Computed values

1. Cu-Ag-Ga-Sn compound Cu4Ag2GaSn (Amm2, no. 38), +2% biaxial strain in the (010) plane, other dimensions held: r2SCAN+rVV10 density of states within about 0.2 eV of the Fermi level 0.264 states/eV per atom
2. Tl2Cu2Cl3Br3 (Cm, no. 8): PBE density of states within about 0.2 eV of the Fermi level 0.643 states/eV per atom
3. B20 MnSi, -1.5% biaxial strain in the (001) plane, other dimensions held: PBEsol density of states within about 0.2 eV of the Fermi level 0.675 states/eV per atom, spin polarisation near the Fermi level -38.77 %, largest spin moment on one atom 0.918 μB; vs expt.: unstrained MnSi (B20, P213): ordered moment 0.4 μB (for Mn, approximate, low-temperature helical phase)
4. ReSSe (R3m, no. 160): r2SCAN+rVV10 density of states within about 0.2 eV of the Fermi level 0.689 states/eV per atom, mean Fermi velocity 3.535 10⁵ m/s
5. strontium ruthenium tin oxide (Sr2RuSnO6) (Fm-3m, no. 225): PW91 density of states within about 0.2 eV of the Fermi level 0.440 states/eV per atom, spin polarisation near the Fermi level -92.86 %, largest spin moment on one atom 1.256 μB
6. titanium tin selenide (TiSnSe4), isolated sheet: PBEsol density of states within about 0.2 eV of the Fermi level 0.224 states/eV per atom
7. TiWCN (P3m1), -3% uniaxial strain along [0001]: rSCAN density of states within about 0.2 eV of the Fermi level 0.163 states/eV per atom, mean Fermi velocity 2.470 10⁵ m/s, spin polarisation near the Fermi level -17.79 %, largest spin moment on one atom 0.546 μB
8. Co-Cu compound CoCu (P-6m2, no. 187): PBEsol density of states within about 0.2 eV of the Fermi level 1.034 states/eV per atom, mean Fermi velocity 3.099 10⁵ m/s, spin polarisation near the Fermi level -66.55 %, largest spin moment on one atom 1.647 μB
9. B2 NiSi (Pm-3m): PBE density of states within about 0.2 eV of the Fermi level 0.319 states/eV per atom, mean Fermi velocity 6.780 10⁵ m/s, energy relative to the Pnma structure 218.4 meV/atom
10. Ta-Al compound Ta3Al5 (Pmmm, no. 47), +1.5% shear strain between [010] and [001]: PBEsol density of states within about 0.2 eV of the Fermi level 0.500 states/eV per atom, energy relative to the unstrained cell 1.067 meV/atom, shear stress 1.420 GPa
11. Mo-Ir-Cu-Al compound Mo3IrCuAl3 (P3m1, no. 156), +2% biaxial strain in the (0001) plane, other dimensions held: PBEsol density of states within about 0.2 eV of the Fermi level 0.544 states/eV per atom, energy relative to the unstrained cell 14.57 meV/atom, mean in-plane stress, positive in tension 7.301 GPa
12. Ta-Mo compound Ta3Mo5 (Pmmm, no. 47), +1.5% biaxial strain in the (010) plane: r2SCAN density of states within about 0.2 eV of the Fermi level 0.557 states/eV per atom, energy relative to the unstrained cell 7.799 meV/atom, mean in-plane stress, positive in tension 5.171 GPa
13. PbSi4CGe4 (R3m): PBE+rVV10L density of states within about 0.2 eV of the Fermi level 0.241 states/eV per atom
14. SnGe2Si5 (P3m1, no. 156), -1.6% biaxial strain in the (0001) plane: PBEsol density of states within about 0.2 eV of the Fermi level 0.141 states/eV per atom
15. Nb-W-Mo compound Nb2W2Mo (Cm, no. 8), +3% biaxial strain in the (001) plane: PBEsol density of states within about 0.2 eV of the Fermi level 0.539 states/eV per atom, energy relative to the unstrained cell 33.60 meV/atom, mean in-plane stress, positive in tension 10.95 GPa
16. W2MoN3 (P-6m2), +2% biaxial strain in the (0001) plane: r2SCAN density of states within about 0.2 eV of the Fermi level 0.561 states/eV per atom, energy relative to the unstrained cell 16.90 meV/atom, mean in-plane stress, positive in tension 12.46 GPa